| Formula | System | Functional | Remark | ¹⁷O quadrupole coupling C_Q (eQV_zz/h) [MHz] |
|---|---|---|---|---|
| a-InGaZnO4 | O atom (bonded to 1 In, 1 Ga and 2 Zn; 3.98 Å from the defect) at interstitial H (charge -1; as H on metal; nearest metals Zn at 1.7 Å, Zn at 1.7 Å, Ga at 2.2 Å, In at 2.8 Å and In at 3.0 Å) | LAK on r2SCAN geometries | such values missed their lab check; a learned potential made the glass; usually not the lowest form at this charge | 3.15 |